DFT results

With HSE06 on r2SCAN geometries, we obtain for an O atom (bonded to 4 In at 2.15 to 2.33 Å) in indium zinc oxide (amorphous, 5 In per 1 Zn) (defect-free, quenched sample 7) (remark: such values missed their lab check; a learned potential made the glass) a quadrupole coupling C_Q of ¹⁷O of -2.13 MHz.
With HSE06 on r2SCAN geometries, we obtain for an O atom (bonded to 4 Ga; 3.45 Å from the defect) at interstitial H (charge -1; as a hydroxyl; nearest metals Ga at 2.4 Å, Ga at 2.6 Å, Zn at 2.7 Å, Ga at 2.8 Å and In at 3.0 Å) in non-crystalline In–Ga–Zn oxide with [In]:[Ga]:[Zn] = 1:4:1 (remark: such values missed their lab check; a learned potential made the glass; it may ionize in a larger cell; metals trap two of the electrons, and in HSE06 such forms are almost never as stable as charge +1) a quadrupole coupling C_Q of ¹⁷O of 1.75 MHz.
Calculations on an O atom (bonded to 3 Ga; 3.12 Å from the defect) at interstitial H (charge +1; as a hydroxyl; nearest metals Ga at 2.3 Å, Ga at 2.4 Å, Ga at 2.7 Å, Ga at 2.9 Å and Ga at 3.0 Å) in gallium zinc oxide (amorphous, 5 Ga per 1 Zn) with r²SCAN (remark: such values missed their lab check; a learned potential made the glass) yield a quadrupole coupling C_Q of ¹⁷O of 4.78 MHz and a field-gradient asymmetry η of 0.58.
Calculations on an O atom (of a hydroxyl; neighbours Ga at 1.89 Å (which has 4 O), In at 2.23 Å (6 O); H at 0.975 Å; 0.98 Å from the defect) at interstitial H (charge +1; as a hydroxyl; nearest metals Ga at 2.5 Å, In at 2.7 Å, In at 3.0 Å, Zn at 3.0 Å and Ga at 3.1 Å) in non-crystalline In–Ga–Zn oxide with [In]:[Ga]:[Zn] = 1:2:1 with r²SCAN (remark: such values missed their lab check; a learned potential made the glass; the sign means little, as η is near 1) yield a quadrupole coupling C_Q of ¹⁷O of -5.91 MHz and a field-gradient asymmetry η of 0.98.
With HSE06 on r2SCAN geometries, we obtain for an O atom (bonded to 3 In and 1 Zn at 2.18 to 2.28 Å) in indium zinc oxide (amorphous, 2 In per 1 Zn) (defect-free, quenched sample 5) (remark: such values missed their lab check; a learned potential made the glass) a quadrupole coupling C_Q of ¹⁷O of 2.85 MHz.
Calculations on an O atom (bonded to 3 Ga at 1.83 to 1.96 Å) in amorphous In-Ga oxide (In:Ga = 1:5) (defect-free, quenched sample 6) with HSE06 on r2SCAN geometries (remark: such values missed their lab check; a learned potential made the glass) yield a quadrupole coupling C_Q of ¹⁷O of 6.39 MHz.
Calculations on an O atom (bonded to 1 Ga and 2 Zn at 1.84 to 1.97 Å) in non-crystalline In–Ga–Zn oxide with [In]:[Ga]:[Zn] = 1:1:2 (defect-free, quenched sample 7) with r²SCAN (remark: such values missed their lab check; a learned potential made the glass) yield a quadrupole coupling C_Q of ¹⁷O of 5.02 MHz and a field-gradient asymmetry η of 0.39.
Calculations on an O atom (bonded to 2 In, 1 Ga and 1 Zn; to 1 In, 1 Ga and 1 Zn without the defect; 2.48 Å from the defect) at interstitial H (charge -1; as H on metal; nearest metals Zn at 1.9 Å, Ga at 2.0 Å, In at 2.1 Å, In at 3.1 Å and In at 3.1 Å) in non-crystalline In–Ga–Zn oxide with [In]:[Ga]:[Zn] = 10:1:1 with r²SCAN (remark: such values missed their lab check; a learned potential made the glass; usually not the lowest form at this charge) yield a quadrupole coupling C_Q of ¹⁷O of -4.26 MHz and a field-gradient asymmetry η of 0.21.
Calculations on an O atom (bonded to 1 Ga and 3 Zn; to 1 Ga and 2 Zn without the defect; 3.00 Å from the defect) at interstitial H (charge -1; as H on metal; nearest metals Ga at 1.5 Å, Ga at 2.6 Å, Zn at 2.9 Å, Zn at 3.0 Å and Ga at 3.1 Å) in gallium zinc oxide (amorphous, 1 Ga per 2 Zn) with LAK on r2SCAN geometries (remark: such values missed their lab check; a learned potential made the glass; usually not the lowest form at this charge; includes a lasting rearrangement of the glass) yield a quadrupole coupling C_Q of ¹⁷O of -2.85 MHz.
With r²SCAN, we obtain for an O atom (bonded to 2 In and 2 Zn; 3.14 Å from the defect) at an O vacancy holding one H (charge +1; as H on metal; the missing O was bonded to 2 In and 2 Zn; nearest metals Zn at 1.9 Å, Zn at 2.2 Å, In at 2.4 Å, In at 2.4 Å and Zn at 3.1 Å) in indium zinc oxide (amorphous, 1 In per 3 Zn) (remark: such values missed their lab check; a learned potential made the glass) a quadrupole coupling C_Q of ¹⁷O of 3.87 MHz and a field-gradient asymmetry η of 0.63.
With HSE06 on r2SCAN geometries, we obtain for an O atom (neighbours In at 2.05 Å (which has 6 O), In at 2.12 Å (6 O), In at 2.17 Å (6 O), In at 2.65 Å (5 O); 2.75 Å from the defect) at an O vacancy (charge 0; the missing O was bonded to 2 In and 1 Ga; nearest metals In at 1.6 Å, Ga at 1.7 Å, In at 2.6 Å, In at 3.3 Å and In at 3.6 Å) in indium gallium oxide (amorphous, 2 In per 1 Ga) (remark: such values missed their lab check; a learned potential made the glass) a quadrupole coupling C_Q of ¹⁷O of -4.18 MHz and a field-gradient asymmetry η of 0.68.
Calculations on an O atom (bonded to 4 In at 2.14 to 2.48 Å) in In2O3 in the amorphous state (defect-free, quenched sample 7) with r²SCAN (remark: such values missed their lab check; a learned potential made the glass) yield a quadrupole coupling C_Q of ¹⁷O of 5.37 MHz and a field-gradient asymmetry η of 0.48.
With r²SCAN, we obtain for an O atom (bonded to 4 Zn; 3.10 Å from the defect) at interstitial H (charge -1; as H on metal; nearest metals Zn at 1.7 Å, In at 2.0 Å, Zn at 2.7 Å, In at 2.8 Å and Zn at 2.9 Å) in amorphous In-Zn oxide (In:Zn = 1:2) (remark: such values missed their lab check; a learned potential made the glass; usually not the lowest form at this charge; includes a lasting rearrangement of the glass) a quadrupole coupling C_Q of ¹⁷O of -1.35 MHz and a field-gradient asymmetry η of 0.42.
Calculations on an O atom (bonded to 2 Ga and 1 Zn; 2.95 Å from the defect) at interstitial H (charge -1; as H on metal; nearest metals Ga at 1.6 Å, Ga at 2.3 Å, Ga at 2.5 Å, Ga at 2.7 Å and Ga at 3.0 Å) in non-crystalline In–Ga–Zn oxide with [In]:[Ga]:[Zn] = 2:3:1 with HSE06 on r2SCAN geometries (remark: such values missed their lab check; a learned potential made the glass; usually not the lowest form at this charge) yield a quadrupole coupling C_Q of ¹⁷O of 3.33 MHz.
With HSE06 on r2SCAN geometries, we obtain for an O atom (bonded to 3 Ga; 3.70 Å from the defect) at interstitial H (charge -1; as a hydroxyl; nearest metals Ga at 2.4 Å, Ga at 2.6 Å, In at 2.6 Å, Ga at 2.7 Å and In at 3.0 Å) in indium gallium oxide (amorphous, 1 In per 2 Ga) (remark: such values missed their lab check; a learned potential made the glass; metals trap two of the electrons, and in HSE06 such forms are almost never as stable as charge +1) a quadrupole coupling C_Q of ¹⁷O of 6.32 MHz.
Calculations on an O atom (bonded to 2 In and 1 Zn; 3.68 Å from the defect) at an O vacancy with one H 2.1 Å away (charge -1; as H on metal; the missing O was bonded to 2 Ga and 1 Zn; the metals nearest to the vacant site are Ga at 1.4 Å, Ga at 1.4 Å, Zn at 1.9 Å, Ga at 3.8 Å and In at 3.8 Å) in InGaZnO4 in a low-density amorphous state at 5.24 g/cm³ with r²SCAN (remark: such values missed their lab check; a learned potential made the glass; metals trap two of the electrons, and in HSE06 such forms are almost never as stable as charge +1) yield a quadrupole coupling C_Q of ¹⁷O of 4.59 MHz and a field-gradient asymmetry η of 0.30.
With r²SCAN, we obtain for an O atom (bonded to 3 In and 1 Ga; 2.47 Å from the defect) at interstitial H (charge +1; as a hydroxyl; nearest metals Ga at 2.5 Å, In at 2.5 Å, In at 2.6 Å, In at 2.6 Å and In at 3.1 Å) in amorphous In-Ga oxide (In:Ga = 3:1) (remark: such values missed their lab check; a learned potential made the glass) a quadrupole coupling C_Q of ¹⁷O of -2.75 MHz and a field-gradient asymmetry η of 0.70.
With HSE06 on r2SCAN geometries, we obtain for an O atom (bonded to 2 Ga and 2 Zn; 3.15 Å from the defect) at interstitial H (charge -1; as H on metal; nearest metals Zn at 1.8 Å, Ga at 1.8 Å, Zn at 2.2 Å, Zn at 2.5 Å and Zn at 2.7 Å) in non-crystalline In–Ga–Zn oxide with [In]:[Ga]:[Zn] = 1:1:4 (remark: such values missed their lab check; a learned potential made the glass; usually not the lowest form at this charge) a quadrupole coupling C_Q of ¹⁷O of 1.13 MHz.
Calculations on an O atom (neighbours Ga at 1.87 Å (which has 4 O), Ga at 2.05 Å (3 O), In at 2.23 Å (6 O), In at 2.23 Å (6 O); 3.35 Å from the defect) at an O vacancy holding one H (charge -1; as H on metal; the missing O was bonded to 2 Ga and 1 Zn; nearest metals Ga at 1.6 Å, Zn at 1.7 Å, Ga at 1.9 Å, Ga at 2.9 Å and Zn at 3.4 Å) in amorphous In-Ga-Zn oxide (In:Ga:Zn = 1:3:2) with LAK on r2SCAN geometries (remark: such values missed their lab check; a learned potential made the glass; it may ionize in a larger cell; metals trap two of the electrons, and in HSE06 such forms are almost never as stable as charge +1) yield a quadrupole coupling C_Q of ¹⁷O of -1.95 MHz and a field-gradient asymmetry η of 0.41.
Calculations on an O atom (bonded to 2 Ga and 2 Zn; 2.67 Å from the defect) at interstitial H (charge -1; as H on metal; nearest metals Ga at 1.6 Å, Zn at 2.1 Å, Ga at 2.9 Å, Zn at 3.0 Å and Zn at 3.3 Å) in gallium zinc oxide (amorphous, 1 Ga per 1 Zn) with HSE06 on r2SCAN geometries (remark: such values missed their lab check; a learned potential made the glass; usually not the lowest form at this charge; the sign means little, as η is near 1) yield a quadrupole coupling C_Q of ¹⁷O of -3.31 MHz.
Calculations on an O atom (bonded to 2 In and 2 Zn at 2.00 to 2.21 Å) in indium zinc oxide (amorphous, 1 In per 5 Zn) (defect-free, quenched sample 5) with r²SCAN (remark: such values missed their lab check; a learned potential made the glass) yield a quadrupole coupling C_Q of ¹⁷O of 2.25 MHz and a field-gradient asymmetry η of 0.41.
With HSE06 on r2SCAN geometries, we obtain for an O atom (bonded to 4 Zn; 3.03 Å from the defect) at an O vacancy (charge 0; the missing O was bonded to 2 In and 2 Zn; nearest metals Zn at 1.4 Å, In at 1.8 Å, Zn at 1.9 Å, In at 2.5 Å and In at 3.5 Å) in amorphous In-Ga-Zn oxide (In:Ga:Zn = 2:1:3) (remark: such values missed their lab check; a learned potential made the glass; the sign means little, as η is near 1) a quadrupole coupling C_Q of ¹⁷O of -1.13 MHz.
Calculations on an O atom (bonded to 2 In and 1 Zn; 2.89 Å from the defect) at an O vacancy holding two H (charge +2; as one H on metal and a hydroxyl; the missing O was bonded to 3 In; nearest metals In at 1.9 Å, In at 2.3 Å, In at 2.7 Å, Zn at 3.3 Å and Zn at 3.4 Å) in indium zinc oxide (amorphous, 1 In per 1 Zn) with r²SCAN (remark: such values missed their lab check; a learned potential made the glass; includes a lasting rearrangement of the glass) yield a quadrupole coupling C_Q of ¹⁷O of 4.96 MHz and a field-gradient asymmetry η of 0.18.
With r²SCAN, we obtain for an O atom (bonded to 3 In and 1 Ga; 2.48 Å from the defect) at an O vacancy holding one H (charge -1; as H on metal; the missing O was bonded to 3 In and 1 Ga; nearest metals Ga at 1.9 Å, In at 2.4 Å, In at 2.6 Å, In at 2.7 Å and In at 3.1 Å) in indium gallium oxide (amorphous, 1 In per 1 Ga) (remark: such values missed their lab check; a learned potential made the glass; it may ionize in a larger cell; metals trap two of the electrons, and in HSE06 such forms are almost never as stable as charge +1; includes a lasting rearrangement of the glass; the sign means little, as η is near 1) a quadrupole coupling C_Q of ¹⁷O of -2.80 MHz and a field-gradient asymmetry η of 0.95.
With r²SCAN, we obtain for an O atom (bonded to 2 In and 1 Ga; 3.25 Å from the defect) at an O vacancy with one H 3.5 Å away (charge -1; as H on metal; the missing O was bonded to 1 In, 1 Ga and 1 Zn; the metals nearest to the vacant site are Zn at 1.7 Å, In at 1.9 Å, In at 2.4 Å, Zn at 3.3 Å and In at 3.4 Å) in non-crystalline In–Ga–Zn oxide with [In]:[Ga]:[Zn] = 2:1:2 (remark: such values missed their lab check; a learned potential made the glass; it may ionize in a larger cell; metals trap two of the electrons, and in HSE06 such forms are almost never as stable as charge +1) a quadrupole coupling C_Q of ¹⁷O of 4.82 MHz and a field-gradient asymmetry η of 0.83.
With HSE06 on r2SCAN geometries, we obtain for an O atom (bonded to 2 In and 1 Ga at 1.82 to 2.09 Å) in non-crystalline In–Ga–Zn oxide with [In]:[Ga]:[Zn] = 3:1:1 (defect-free, quenched sample 7) (remark: such values missed their lab check; a learned potential made the glass) a quadrupole coupling C_Q of ¹⁷O of 5.35 MHz.
With LAK on r2SCAN geometries, we obtain for an O atom (neighbours Ga at 1.80 Å (which has 4 O), In at 2.15 Å (6 O), In at 2.22 Å (6 O); 2.6 Å from the defect) at an O vacancy (charge 0; the missing O was bonded to 1 In, 2 Ga and 1 Zn; nearest metals Ga at 1.8 Å, In at 1.8 Å, Zn at 2.5 Å, Ga at 2.5 Å and Ga at 3.5 Å) in non-crystalline In–Ga–Zn oxide with [In]:[Ga]:[Zn] = 3:2:1 (remark: such values missed their lab check; a learned potential made the glass) a quadrupole coupling C_Q of ¹⁷O of 5.16 MHz and a field-gradient asymmetry η of 0.87.
With r²SCAN, we obtain for an O atom (bonded to 1 In, 1 Ga and 2 Zn; 2.83 Å from the defect) at an O vacancy holding one H (charge +1; as H on metal; the missing O was bonded to 3 In and 1 Zn; nearest metals In at 2.0 Å, Zn at 2.0 Å, In at 2.3 Å, In at 2.4 Å and Ga at 3.2 Å) in non-crystalline In–Ga–Zn oxide with [In]:[Ga]:[Zn] = 2:1:1 (remark: such values missed their lab check; a learned potential made the glass) a quadrupole coupling C_Q of ¹⁷O of 4.05 MHz and a field-gradient asymmetry η of 0.59.
With HSE06 on r2SCAN geometries, we obtain for an O atom (bonded to 3 Ga; 2.90 Å from the defect) at interstitial H (charge -1; as H on metal; nearest metals Ga at 1.6 Å, Ga at 1.8 Å, Ga at 2.8 Å, Ga at 2.8 Å and Ga at 3.0 Å) in Ga2O3 in the amorphous state (remark: such values missed their lab check; a learned potential made the glass; usually not the lowest form at this charge; includes a lasting rearrangement of the glass) a quadrupole coupling C_Q of ¹⁷O of 6.20 MHz.
Calculations on an O atom (bonded to 4 In; 2.71 Å from the defect) at an O vacancy holding one H (charge -1; as H on metal; the missing O was bonded to 4 In; nearest metals In at 1.8 Å, In at 2.1 Å, In at 2.5 Å, In at 2.5 Å and Ga at 3.4 Å) in non-crystalline In–Ga–Zn oxide with [In]:[Ga]:[Zn] = 4:1:1 with HSE06 on r2SCAN geometries (remark: such values missed their lab check; a learned potential made the glass; it may ionize in a larger cell; metals trap two of the electrons, and in HSE06 such forms are almost never as stable as charge +1; the sign means little, as η is near 1) yield a quadrupole coupling C_Q of ¹⁷O of -2.66 MHz.
With r²SCAN, we obtain for an O atom (bonded to 3 In and 1 Zn at 2.04 to 2.36 Å) in non-crystalline In–Ga–Zn oxide with [In]:[Ga]:[Zn] = 5:1:6 (defect-free, quenched sample 7) (remark: such values missed their lab check; a learned potential made the glass; the sign means little, as η is near 1) a quadrupole coupling C_Q of ¹⁷O of -2.56 MHz and a field-gradient asymmetry η of 0.92.
Calculations on an O atom (bonded to 2 In and 2 Zn; 3.07 Å from the defect) at an O vacancy with one H 3.7 Å away (charge +1; as H on metal; the missing O was bonded to 3 In and 1 Zn; the metals nearest to the vacant site are Zn at 1.6 Å, In at 2.1 Å, In at 2.6 Å, Zn at 3.0 Å and In at 3.0 Å) in non-crystalline In–Ga–Zn oxide with [In]:[Ga]:[Zn] = 5:1:3 with r²SCAN (remark: such values missed their lab check; a learned potential made the glass) yield a quadrupole coupling C_Q of ¹⁷O of -2.57 MHz and a field-gradient asymmetry η of 0.42.